hexagonal MoNiP (P-62m, no. 189) (r²SCAN geometry) was studied in LAK, where its areal ballistic conductance for transport normal to the (0001) plane equals 0.427 ×10¹⁵ S/m², its areal ballistic conductance for transport normal to the (10-10) plane equals 0.453 ×10¹⁵ S/m², its areal ballistic conductance for transport normal to the (11-20) plane equals 0.454 ×10¹⁵ S/m² and its areal ballistic conductance for transport normal to the (10-11) plane equals 0.443 ×10¹⁵ S/m². Within RPBE, tetragonal Mo3B2 (P4/mbm, no. 127) (remark: not checked against measurements) is found to have an areal ballistic conductance for transport normal to the (001) plane of 0.762 ×10¹⁵ S/m², an areal ballistic conductance for transport normal to the (100) plane of 0.890 ×10¹⁵ S/m², an areal ballistic conductance for transport normal to the (110) plane of 0.864 ×10¹⁵ S/m², an areal ballistic conductance for transport normal to the (101) plane of 0.763 ×10¹⁵ S/m², an areal ballistic conductance for transport normal to the (111) plane of 0.777 ×10¹⁵ S/m² and a ⟨G/A⟩ in the ballistic limit, averaged over all plane normals of 0.831 ×10¹⁵ S/m².